Calculated properties

Compound  Symmetry  Case  Method  Bulk modulus [GPa]
Cu5Ru  Cmmm  at 5 GPa  SevenNet-l3i5 (machine-learned potential)  191
Nb5VRhNi  Pmm2  -  PET-OMat-S (machine-learned potential)  187